DFT results

When a silicon vacancy defect adjacent to nitrogen substituting for carbon (Vac(Si)–N(C)) in 4H-SiC (4H polytype, charge -1, spin 1, on the hexagonal site of C and the quasi-cubic site of Si, about Cs symmetry, nucleus: Si with 4 C at 1.84 to 1.90 Å, 1.84 Å from the atom with the most spin, mean of 2 alike) is calculated with DD-PBE0 on HSE06 geometries, the spin-up minus spin-down electron count in the atom's Voronoi cell is 0.016 electrons. When silver substituting for silicon (Ag(Si)) in alpha-quartz SiO2 (charge 0, spin 1/2, about C2 symmetry, nucleus: Ag with 4 O at 1.89 to 2.05 Å, part of the defect, 2.05 Å from the atom with the most spin) is calculated with PBEsol on HSE06 geometries (remark: HSE06, which gave the structure, may spread the hole too far), the spin-up minus spin-down electron count in the atom's Voronoi cell is 0.227 electrons. We ran HSE06 hybrid DFT on tantalum at a substitutional site (Ta(Si)) in diamond cubic Si (Fd-3m) (charge 0, spin 1/2, about D2d symmetry, nucleus: Si with 4 Si at 2.36 Å, 8.04 Å from the atom with the most spin, mean of 8 alike) and found that its spin-up minus spin-down electron count in the atom's Voronoi cell is 0.001 electrons. We ran r2SCAN on HSE06 geometries on an interstitial oxygen atom adjacent to carbon substituting for nitrogen (O(i)–C(N)) in β-Si3N4 (charge 0, spin 1/2, on the N site with 3 Si at a mean 1.74 Å, about Cs symmetry, nucleus: Si with 3 N at 1.72 to 1.73 Å and 1 C at 1.89 Å, 2.54 Å from the atom with the most spin, mean of 2 alike) and found that its spin-up minus spin-down electron count in the atom's Voronoi cell is 0.052 electrons. When a hafnium vacancy defect (Vac(Hf)) in HfO2 (Pca2_1) (charge -3, spin 1/2, about C1 symmetry, nucleus: Hf with 7 O at 2.00 to 2.31 Å, 4.15 Å from the atom with the most spin) is calculated with r2SCAN on HSE06 geometries (remark: this charge is never the stable one; the electron may be partly the host's own), the spin-up minus spin-down electron count in the atom's Voronoi cell is 0.007 electrons. When gallium substituting for tin (Ga(Sn)) in tetragonal rutile SnO2 (charge +1, spin 1, about C2v symmetry, nucleus: Sn with 6 O at 2.05 to 2.09 Å, 3.57 Å from the atom with the most spin, mean of 4 alike) is calculated with PBEsol on HSE06 geometries (remark: not a gapped ground state in this method), the spin-up minus spin-down electron count in the atom's Voronoi cell is -0.001 electrons. When interstitial C in zinc-blende SiGe (F-43m) (an ordered alloy, charge -1, spin 1/2, about Cs symmetry, nucleus: Ge with 4 Si at 2.42 to 2.51 Å, 3.45 Å from the atom with the most spin) is calculated with PBEsol on HSE06 geometries, the spin-up minus spin-down electron count in the atom's Voronoi cell is 0.032 electrons. When Cl on N's site in wurtzite AlN (P63mc) (charge -1, spin 1/2, about Cs symmetry, nucleus: Al with 4 N at 1.92 to 2.03 Å, 2.69 Å from the atom with the most spin) is calculated with PBEsol on HSE06 geometries, the spin-up minus spin-down electron count in the atom's Voronoi cell is 0.005 electrons. We ran DD-PBE0 on HSE06 geometries on an interstitial titanium atom (Ti(i)) in alpha-GaN (charge +3, spin 1/2, about Cs symmetry, nucleus: Ti with 6 N at 1.83 to 2.68 Å and 5 Ga at 2.46 to 2.58 Å, part of the defect and with the most spin) and found that its spin-up minus spin-down electron count in the atom's Voronoi cell is 0.824 electrons. When aluminum substituting for titanium (Al(Ti)) in anatase TiO2 (charge +1, spin 1, about Cs symmetry, nucleus: Al with 6 O at 1.87 to 2.06 Å, part of the defect, 1.98 Å from the atom with the most spin) is calculated with PBEsol on HSE06 geometries (remark: a lower, rearranged state exists), the spin-up minus spin-down electron count in the atom's Voronoi cell is -0.010 electrons. We ran r2SCAN on HSE06 geometries on Cu on C's site in C (Fd-3m) (charge +1, spin 1, about C3v symmetry, nucleus: C with 4 C at 1.49 to 1.56 Å, 2.57 Å from the atom with the most spin, mean of 6 alike) and found that its spin-up minus spin-down electron count in the atom's Voronoi cell is 0.011 electrons.